Calculated properties

AuAgGa4 in Pmn21, +0.8% biaxial strain in the (010) plane / PBEsol / length of lattice vector a 3.594 Å / unit cell dimension b 6.951 Å / c-axis lattice parameter 8.514 Å / crystal density 9.115 g cm⁻³ / mean nearest-neighbour (NN) spacing 2.655 Å / minimum first-shell distance around Au 2.594 Å
Mn2S3 in R-3c / PBEsol / length of lattice vector a 5.683 Å / c-axis lattice parameter 15.54 Å / crystal density 4.725 g cm⁻³ / mean nearest-neighbour (NN) spacing 2.270 Å